Computed values

[HSE] CsGeVF₆ (P1, #1): magnitude of the largest V magnetic moment within atomic spheres = 1.46 μB
[HSE] TlNi₂IrO₆ (R3, #146): magnitude of the largest Ni magnetic moment within atomic spheres = 1.67 μB, magnitude of the largest Ir magnetic moment within atomic spheres = 0.84 μB
[HSE] Fe3OF5 (Cmmm): magnitude of the largest Fe magnetic moment within atomic spheres = 3.90 μB
[HSE] Tl2AgMnBr6 (R-3): magnitude of the largest Mn magnetic moment within atomic spheres = 4.28 μB, magnitude of the largest Ag magnetic moment within atomic spheres = 0.15 μB
[HSE] ReCl₆ (rhenium hexachloride) (R3̄, #148): magnitude of the largest Re magnetic moment within atomic spheres = 0.62 μB
[HSE] Ca2AlRhO6 (P21/c): magnitude of the largest Rh magnetic moment within atomic spheres = 0.96 μB, magnitude of the largest O magnetic moment within atomic spheres = 0.14 μB
[HSE] Cu₂ZrF₈ (I222, #23): magnitude of the largest Cu magnetic moment within atomic spheres = 0.82 μB
[HSE] CuZn₁₁Mo₁₂O₄₈ (P1, #1): magnitude of the largest Cu magnetic moment within atomic spheres = 0.77 μB